compound, case, functional, remark, result
pristine molybdenum (110) substrate, "C atom (in C2H5; bonded to 3 H and C, and to Mo of the surface) of reacted AlEt3 (split into C4H10Al (on Mo) and C2H5 (on Mo)), adsorption density 0.89 nm⁻²", r2SCAN on r2SCAN+rVV10 geometries, other products may be lower, "atoms-in-molecules (AIM) charge on C in the ground state -0.05 e; final-state partial charge on C from Bader analysis, including the charge of the core hole -1.11 e; extra electrons in the adsorbate's Bader volumes with the core hole relative to the ground state (overestimate of charge transfer) 0.62"
"dried amorphous SiO2, with strained, exposed Si and 1.4 free OH per nm²", "C atom (bonded to H, O and C) of intact adsorbed benzaldehyde, coverage 0.69 per nm²", r2SCAN on r2SCAN+rVV10 geometries, "one small patch, and a learned potential made the glass; the surface is metastable, as it has a lower form; at best metastable, as a reacted form is lower; less sure, as electrons probably drifted into a level that the hole pulls down", "final-state partial charge on C from Bader analysis, including the charge of the core hole -0.28 e; extra electrons in the adsorbate's Bader volumes with the core hole relative to the ground state (overestimate of charge transfer) 0.27"
hydroxylated anatase TiO₂(001) surface (4.7 terminal OH/nm²), "C atom (in C2H5Zn; bonded to 2 H, C and Zn) of the adsorbed product of the step O-H* + ZnEt2 → O-ZnEt* + C2H6, adsorption density 0.78 nm⁻²", r2SCAN on r2SCAN+rVV10 geometries, the real surface's full reconstruction is left out; the product may have lower forms, "atoms-in-molecules (AIM) charge on C in the ground state -0.28 e; final-state partial charge on C from Bader analysis, including the charge of the core hole -1.12 e; extra electrons in the adsorbate's Bader volumes with the core hole relative to the ground state (overestimate of charge transfer) 0.16"
clean β-Si₃N₄(0001) surface, "C atom (bonded to 3 H and Si; one of 3 alike) of intact adsorbed SiMe3(NMe2), adsorption density 0.67 nm⁻²", r2SCAN on r2SCAN+rVV10 geometries, "the surface is metastable, as it has a lower form; at best metastable, as a reacted form is lower", "atoms-in-molecules (AIM) charge on C in the ground state -0.73 e; final-state partial charge on C from Bader analysis, including the charge of the core hole -1.43 e; extra electrons in the adsorbate's Bader volumes with the core hole relative to the ground state (overestimate of charge transfer) 0.10; initial-state ΔBE(C 1s) range across like atoms (max − min) 0.24 eV"